Simulation summary

At the HSE06 on r²SCAN geometries level, an O atom (bonded to 1 In and 3 Zn; to 1 In and 2 Zn without the defect; 3.61 Å from the defect) at interstitial H (charge -1; as a hydroxyl; nearest metals Zn at 2.4 Å, Zn at 2.5 Å, In at 2.6 Å, Zn at 2.7 Å and In at 2.9 Å) in amorphous In-Zn-O with In:Zn = 1:5 (remark: such values missed their lab check; a learned potential made the glass; it may ionize in a larger cell; metals trap two of the electrons, and in HSE06 such forms are almost never as stable as charge +1) shows a ¹⁷O quadrupole coupling C_Q (eQV_zz/h) of 4.23 MHz. At the a collision-limit estimate on ωB97M-V//PBE0-D3(BJ) level, the gas-phase reaction SiF4(py) → SiF4 + pyridine (py: pyridine) (remark: not checked against measurements; at the collision or kT/h limit) shows a log10 of an upper bound on the high-pressure rate constant in s⁻¹ at 200 °C of 13.0. At the PBEsol ΔSCF on r²SCAN geometries level, the aluminum–tin complex (Al_Ga–Sn_In) in InGaZnO4 (P2/m, no. 10) (Ga and Zn ordered in rows, charge +1, on the In site with 6 O at 2.17 to 2.23 Å, atom: O with 1 Al at 1.94 Å, 1 Sn at 2.13 Å and 2 In at 2.27 Å, 1.9 Å from the defect) (remark: such values missed their lab check) shows an O 1s binding energy shift with respect to the corresponding site in the pristine bulk of 0.51 eV and an O 1s binding energy minus its site-averaged value in the defect-free lattice of 0.39 eV. At the PBEsol on HSE06 geometries level, chromium at the silicon position in beta-Si3N4 (q = 0, S = 1, approx. Cs point group) shows a total chromium spin population of 1.77 electrons, a total nitrogen spin population of 0.15 electrons and a total silicon spin population of 0.08 electrons.